A Hf atom (bonded to 4 Cl, and to 3 O of the surface) of intact adsorbed HfCl4 on hydroxylated monoclinic HfO2 (001) facet with 7.6 μ-OH groups per nm² (surface coverage 0.95 nm⁻²) was studied in HSE06 ΔSCF on r2SCAN+rVV10 geometries (remark: its lab check passed, but had no case like this; partly dissociated, with a bond stretched by over 18%; its calibration, in a metal, may not carry over; less sure for a transition metal in a compound), where its binding energy Eb of the hafnium 4f7/2 level with respect to the vacuum level of the surface without adsorbates (calibrated to one measured line) equals 21.99 eV.